VASP (PBEsol) predicts that H in the Cu matrix with 100 ppm Ca solute at a temperature of 260 °C has a migration energy of 0.410 eV, a binding energy to the trap of 0.172 eV and a log10 of the apparent diffusion coefficient in m²/s of -10.17.